r²SCAN with HSE06 band edges predicts that a Ge-on-Cu antisite defect (Ge_Cu) in stannite Cu2HgGeS4 (space group I-42m) (remark: further charges may be stable) has a number of unpaired electrons per defect of charge +3 of 0.00, a number of unpaired electrons per defect of charge +2 of 1 and a number of unpaired electrons per defect of charge +1 of 0.00.
r²SCAN+rVV10 gives the (100) surface of In2AlSb3 (space group I-4m2) (ending in In2AlSb3 over In2AlSb3) a scalar surface stress ½ Tr f (positive if tensile) of 0.5 N/m.
HSE06 predicts that the (20-1) surface of C8H14N2O9Sr (space group C2/c) (ending in O (out of H2O) over C, C, H2O, HO2, C, H, N, HO, C, SrC2H4O, C, HO, N, H, C, HO2, H2O, C, C, H2O and HO2, from the bulk band edges) has an EA of 1.37 eV.
r²SCAN predicts that an YMoB4(211) slab (space group Pbam) (outermost layer YMoB4, subsurface YMoB4) has a calculated surface electronic gap of 0.00 eV.
r²SCAN+rVV10 predicts that Ta2NiS4 (space group P-3m1) has a D(EF) with spin-orbit interaction of 0.20 per eV per atom and an E_coh (SOC) of 5.74 eV atom⁻¹.
r²SCAN+rVV10 predicts that Bi (space group I4/mmm) has a nearest-neighbour spacing d(Bi–Bi) of 3.05 Å.
r²SCAN predicts that a (010)-oriented surface of Na3(HSO4)(SO4) (space group P21/c) (outermost layer half a layer of Na, subsurface O, from the bulk band edges) has an ionization potential (IP) of 6.29 eV.
r²SCAN with HSE06 band edges predicts that Al incorporated on the Si sublattice (Al_Si) in BaGeSi3O9 (space group P-6c2) (remark: further charges may be stable) has a no-phonon line energy for electron trapping by the defect in charge state 0 of 4.08 eV, a Franck–Condon shift for electron capture at charge 0 of 1.35 eV, a mean phonon energy of the q → q − 1 electron-capture transition with q = 0 of 71 meV, a classical electron capture barrier for charge state 0 of 1.37 eV, a luminescence peak if a centre of charge 0 captures an electron radiatively of 2.72 eV and an emission FWHM at 300 K for electron capture in charge state 0 of 0.78 eV.